First-principles data

CoMn2 (I41/amd, #141), (001) slab, slab thickness = 15.6 Å
functional: PBEsol
remark: not the ground state; doubtful
electronic density of states near the Fermi level (within about 0.2 eV): 0.997 states/eV per atom
electron spin polarization in an energy window around EF: 2.50 %
largest on-site spin moment: 3.185 μ_B

Ni2PdCo (P3m1, #156)
functional: HSE06
remark: doubtful: the cells may be in different spin or electronic states, so their differences needn't come from the stated change
largest on-site spin moment: 1.933 μ_B

Ni3CuSr2P4 (P-4m2, #115)
functional: r²SCAN
electronic density of states near the Fermi level (within about 0.4 eV): 0.463 states/eV per atom

SmB2C2 (P4/mbm, #127), (101) slab, slab thickness = 7.6 Å
functional: PBEsol
electronic density of states near the Fermi level (within about 0.2 eV): 1.618 states/eV per atom
electron spin polarization in an energy window around EF: 94.36 %
largest on-site spin moment: 5.414 μ_B

SnPb3SSe3 (Pmm2, #25), arsenic substituting for selenium (site 2 of 3), 1 out of 12
functional: PBEsol
remark: doubtful
substitution energy: 1.09 eV

CuIrBa (C2/m, #12), lanthanum substituting for barium, 1 out of 12
functional: r²SCAN+SOC
electronic density of states near the Fermi level (within about 0.4 eV): 0.466 states/eV per atom

MoInO4 (P21/c), (001) surface, 3.6 Å film
functional: HSEsol
magnetization M: 0.17 μB per atom

AlZr3N, slab model of the (110) surface, ~10 Å thick, outermost Al replaced by Ga
functional: r²SCAN
work function Φ: 3.25 eV

BiSO3F (P21/m, #11), (010) slab, slab thickness = 3.5 Å
functional: HSE12+SOC
calculated direct gap Eg,dir: 3.158 eV

Bi2La3Se, slab model of the (10-10) surface, about 12 Å thick, orientation given in the ordered crystal's axes, with arsenic in place of the outermost bismuth
functional: optPBE-vdW
electronic density of states near the Fermi level (within about 0.2 eV): 0.802 states/eV per atom

Y4Si3 (I-43d), neutral Y vacancy, 28-atom cell, Si-rich
functional: PBEsol
defect formation enthalpy ΔHf: 2.46 eV

YCu2BiO2Se2 (P4mm), Ti substituting for Y, 1 in 4
functional: PBEsol
substitution energy: 2.77 eV

Zn4Rh5Si (P4/mmm, #123), (110) slab, slab thickness = 4.2 Å
functional: PBEsol
work function Φ: 4.88 eV

Al2Ga3As5 (I-4m2, #119), (100) slab, slab thickness = 8.0 Å
functional: LDA
ionization potential: 5.16 eV

Pt2NiAl3 (R3m)
functional: r²SCAN
electronic density of states near the Fermi level (within about 0.4 eV): 0.475 states/eV per atom

FeLa2MgO6 (R-3, #148), neutral iron vacancy, 40-atom host supercell
functional: PBEsol+DMFT
largest long-lived d-shell local moment in the paramagnetic state: 2.872 μ_B
largest instantaneous d-shell magnetic moment: 3.137 μ_B

Pd4RuTi3 (P4/mmm, #123), (110) slab, slab thickness = 6.7 Å
functional: BEEF-vdW
electronic density of states near the Fermi level (within about 0.2 eV): 0.958 states/eV per atom

AuHf4S8 (I-4m2, #119), neutral sulfur vacancy (4-fold site), 26-atom host supercell
functional: r²SCAN
average displacement of first-nearest-neighbor atoms away from the defect site: -0.469 Å
greatest distance moved by any host atom: 1.994 Å

LaZrPd2 (P4/mmm), (110) surface, 9.5 Å film
functional: AM05
remark: doubtful: it includes the strain energy of another functional's geometry
surface energy per unit area: 1.21 J/m^2

Ga3Ir2Sc3 (P31m, #157), neutral iridium antisite on the scandium site, 24-atom host supercell
functional: HSE12s
electronic density of states near the Fermi level (within about 0.4 eV): 0.463 states/eV per atom

Ti3Te (Pm-3m, #221), (111) slab, slab thickness = 11.8 Å
functional: LDA
work function Φ: 3.69 eV

PdAu2In6 (Immm)
functional: r²SCAN
formation energy from the elements: -0.38 eV per atom

AlAuPd2 (P4/mmm, #123), lithium substituting for palladium, 1 out of 16
functional: HSE06
electronic density of states near the Fermi level (within about 0.4 eV): 0.261 states/eV per atom

Al2PdPt2Zr3Mg (Amm2, #38), (110) slab, slab thickness = 5.2 Å
functional: r²SCAN
work function Φ: 3.71 eV

Mo3TaS4Se4 (P1, #1), phosphorus substituting for selenium (site 3 of 4), 1 out of 8
functional: r²SCAN+D3(BJ)
substitution energy: 1.38 eV

ZnSc2La (P4/mmm, #123), neutral zinc vacancy, 32 atoms per supercell, pure elements as reference
functional: MACE-MPA-0 (machine-learned potential)
defect formation enthalpy ΔHf: 1.53 eV

MgZn3Te4 (P3m1), (11-20) surface, 6.5 Å film
functional: r²SCAN
E_vac − E_CBM: 3.27 eV

SrBa3, slab model of the (001) surface, around 14 Å thick, {110} surface in the parent cubic setting
functional: MS-PBEl
electronic density of states near the Fermi level (within about 0.2 eV): 1.335 states/eV per atom

rock-salt TiC (Fm-3m)
functional: vdW-DF
electronic density of states near the Fermi level (within about 0.4 eV): 0.147 states/eV per atom

Ca2MgRh3, (10-10) film, about 10 Å thick (on the ordered crystal's own axes), with La for the outermost Ca
functional: r²SCAN
electronic density of states near the Fermi level (within about 0.2 eV): 0.681 states/eV per atom

CrTi4N5 (R-3m, #166), neutral chromium vacancy, 40 atoms per supercell, pure elements as reference
functional: PBEsol
defect formation enthalpy ΔHf: 1.12 eV

Y4ON (F222, #22)
functional: r²SCAN
calculated bandgap: 0.00 eV